DFT results

Formula	Space group	Theory	Remark	Result	observed
Zn2Si15P2S	P-4m2	HSE06 with spin-orbit coupling where it matters, over all directions	-	electron effective mass 0.33 electron masses	-
BaSrMgWN4	P21/m	r2SCAN	-	calculated least direct gap 2.44 eV	-
Cu2GaBS4	Pna21	r2SCAN	-	formation energy -0.57 eV per atom	-
copper(II) tantalate	Pbcn	r2SCAN+U	-	shear modulus 73 GPa; Young's modulus 189 GPa	-
Rh2Si3Se3	R-3	r2SCAN+rVV10	-	shear modulus 75 GPa; Young's modulus 188 GPa	-
NaTa3Ir3CuSnGeSb2(10-17) slab	R3m	r2SCAN	may be polar	surface energy 1.75 J/m²	-
Cr2Rh4Ga2Al5	R-3m	r2SCAN	-	density 7.05 g/cm³; cohesive energy 4.76 eV/atom; states at Fermi level 0.279 per eV per atom	-
BaHf(BO3)2	R-3	r2SCAN	without LO-TO splitting	highest zone-center phonon 1264 cm⁻¹	-
Hf4Zr6Rh9AuPb2Bi8	P-4	r2SCAN	-	shear modulus 55 GPa; Young's modulus 145 GPa	-
InSbS3	R3m	r2SCAN+rVV10	-	volume 23.3 Å³ per atom	-
Cs4MgBi2	R-3m	HSE06 with spin-orbit coupling	-	calculated band gap 0.57 eV	-
ditantalum pentoxide	Pmmn	HSE06	-	lattice thermal conductivity along a at 300 K by the Boltzmann equation in HSE06 11.47 W/(m K); lattice thermal conductivity along b at 300 K by the Boltzmann equation in HSE06 6.02 W/(m K); lattice thermal conductivity along c at 300 K by the Boltzmann equation in HSE06 18.96 W/(m K); free path beyond which half of the heat is carried at 300 K by the Boltzmann equation in HSE06 17.9 nm; mean lattice thermal conductivity with one isotope of each element at 300 K by the Boltzmann equation in HSE06 12.17 W/(m K); share of the heat-carrying phonons' scattering that is by four-phonon collisions at 300 K by the Boltzmann equation in HSE06 9.0 %	Ta2O5 (phase not stated): thermal conductivity 0.2 W/(m K) (thin film coating, photothermal displacement), thermal conductivity 0.12 W/(m K) (cross-plane, 0.5-2.0 um sputtered film on silicon)